ωB97M-V//ωB97X-D3(BJ) gives gaseous SnCl4(PH3) (name: tetrachloro(phosphine)tin) an E⁻(R<sub>anion</sub>) − E⁻(R<sub>neutral</sub>) for an anion made of weakly interacting fragments of -1.24 eV.

ωB97M-V//ωB97X-D3(BJ) gives gaseous Cr(CO)4(NMe3) (name: tetracarbonyl(trimethylamine)chromium) a change in anion energy upon geometry optimization from the neutral structure of -0.28 eV.

ωB97M-V//ωB97X-D3(BJ) predicts that gaseous TaCl4(NiPr2) (name: tetrachloro(diisopropylamido)tantalum) has a change in anion energy upon geometry optimization from the neutral structure of -0.25 eV.